HSE06@PBE run on Al4N3F3 (C2, No. 5), +2% biaxial strain in the (001) plane, other dimensions held finished: theoretical minimum direct band gap = 4.253 eV
PBE+D3 run on Cd2ZnSTe2 (Imm2), +1% biaxial strain in the (001) plane finished: theoretical minimum direct band gap = 0.575 eV
PBE0@PBE run on SiGe (Cm, No. 8), +2.4% biaxial strain in the (001) plane finished: theoretical minimum direct band gap = 1.721 eV
PBE run on B2NP (P3m1) finished: theoretical minimum direct band gap = 1.057 eV